Computed values

Task: estimate the PET-OMAD-S (machine-learned potential) result for PbSiS4 in I-4 (at 1.5 GPa).
Answer: volume per atom 23.3 Å³/atom

Q: What does PBE give for Ba2CuFe2P4 in #72?
A: The maximum site-projected spin moment is 1.460 Bohr magnetons.

Q: What does LAK give for bcc elemental iron in #229 (+1.2% uniaxial strain along [001])?
A: The total magnetic moment per atom is 2.59 μ_B/atom.
In experiments on unstrained Fe (Im-3m), the saturation moment per atom is 2.22 μB (from saturation magnetisation).

Q: What does PBEsol give for Ag2CdGeSe4 in #39?
A: The formation energy is -0.26 eV atom⁻¹.

Task: estimate the PBEsol result for manganese(II) niobate in #136 (on the lattice of MgNb2O6).
Answer: maximum site-projected spin moment 4.201 Bohr magnetons

Task: estimate the rev-vdW-DF2 result for Sn2SSe in Amm2 (-3% biaxial strain in the (001) plane, other dimensions held).
Answer: ΔE vs. the undeformed cell 20.10 meV per atom and average in-plane stress (σ_xx + σ_yy)/2 (tensile > 0) -4.320 GPa

Q: What does PET-OMat-S+D3(BJ) (machine-learned potential) give for Zr2S3Se in P3m1?
A: The volume per atom is 22.5 Å³/atom.

Task: estimate the r2SCAN+D3(BJ) result for IPTa in #156 (remark: doubtful).
Answer: DOS within ~0.4 eV of E_F 0.487 states/eV per atom

Task: estimate the GFN1-xTB (tight binding) result for As3Ga4P in #25 (remark: without LO-TO splitting).
Answer: ω_max(Γ) 306 cm^-1

Q: What does PBEsol give for Li3WBr6 in Fm-3m?
A: The crystallographic density D_x is 4.285 g cm⁻³, the average nearest-neighbor distance is 2.739 Å, the cell parameter a is 10.20 Å and the average Br-site bond length (2 nearest neighbors) is 2.549 Å.

Q: What does PBE give for a sheet of FeI2 (-2.4% biaxial strain in its plane)?
A: The average nearest-neighbor distance is 2.805 Å, the geometric thickness (center to center of the outermost atoms) is 3.297 Å, the minimum first-shell coordination distance d_min of I is 2.805 Å and the maximum distance from I to its first-shell neighbors is 2.805 Å.

Task: estimate the PBE result for Pb3STe2 in #139 (-2.4% uniaxial strain along [001]).
Answer: ΔE vs. the undeformed cell 7.065 meV per atom and stress along the uniaxial loading direction (positive for tension) -2.996 GPa

Q: What does PBE give for GeO4Zn3 in #8 (on the lattice of Sn3GeO4)?
A: The calculated band gap is 0.00 eV.

Q: What does TPSS give for WMoO6 in P4/n (+0.5% biaxial strain in the (001) plane)?
A: The orientationally averaged effective hole mass (harmonic average) is 2.102 m0, the ΔE vs. the undeformed cell is -0.073 meV per atom and the average in-plane stress (σ_xx + σ_yy)/2 (tensile > 0) is 0.384 GPa.

Q: What does PBEsol give for GeO6Si2 in #21 (at 5 GPa)?
A: The volume per atom is 14.1 Å³/atom.

Q: What does r2SCAN+D3(BJ) give for a sheet of MgZnCl4?
A: The E_vac − E_CBM is 2.81 eV.

Q: What does LDA give for a free-standing 2D crystal of MoTe4W (-1.6% biaxial strain in its plane) (remark: without LO-TO splitting)?
A: The ω_max(Γ) is 295 cm^-1.

Task: estimate the PET-OMAD-S (machine-learned potential) result for magnesium germanium nitride in #160 (-2% biaxial strain in the (0001) plane).
Answer: ΔE vs. the undeformed cell 9.774 meV per atom and average in-plane stress (σ_xx + σ_yy)/2 (tensile > 0) -6.894 GPa

Q: What does PBE+U give for Ca4Ni3F14 in P-62m?
A: The total magnetic moment per atom is 0.10 μ_B/atom.

Task: estimate the LDA result for SiGe in P-3m1 (-3% uniaxial strain along [0001]) (remark: doubtful: the gap is so narrow that the bands may be inverted).
Answer: orientationally averaged effective hole mass (harmonic average) 0.204 m0

Q: What does HSE06@PBE give for O6SnSr2Zr in #87?
A: The calculated min. direct gap is 6.048 eV.

Q: What does PBE give for Ag2Al3Co2 in #8?
A: The minimum first-shell coordination distance d_min of Ag is 2.606 Å and the maximum distance from Ag to its first-shell neighbors is 3.337 Å.

Task: estimate the r²SCAN result for α-GeTe in R3m.
Answer: calculated band gap 0.59 eV
In the lab, it shows an optical gap of 0.8 eV (crystalline, approximate absorption edge, probably Burstein-shifted above the true gap).

Task: estimate the PET-OMat-S (machine-learned potential) result for MnFe6Pt2Ni in P4mm.
Answer: elastic constant C44 96.25 GPa, Hill-averaged Poisson ratio 0.330, speed of sound (longitudinal, polycrystalline) 4.666 km/s, speed of sound (shear waves, polycrystal) 2.351 km/s and Θ_D (elastic) 340.3 K